{"compound": "titanium oxide (Ti6O)", "space_group": "P-31c", "method": "GGA-PBE", "density [g/cm³]": 4.68, "energy above competing phases [meV/atom]": -14, "cohesive energy [eV/atom]": 5.79, "states at Fermi level [per eV per atom]": 0.60}
{"compound": "KLiFe2O4", "space_group": "R3", "method": "r²SCAN", "density [g/cm³]": 3.07, "energy above competing phases [meV/atom]": 36, "cohesive energy [eV/atom]": 4.72}